a single Hf adatom on clean NiAl(110) was studied in transition-state theory on r2SCAN+rVV10 (remark: this method missed its lab check on barriers), where its k_hop,2 per path, second-easiest direction (T = 25 °C) equals 0.00098 s⁻¹, its k_hop,2 per path, second-easiest direction (T = 100 °C) equals 1.2 s⁻¹, its k_hop,2 per path, second-easiest direction (T = 250 °C) equals 4000 s⁻¹ and its k_hop,2 per path, second-easiest direction (T = 400 °C) equals 360000 s⁻¹.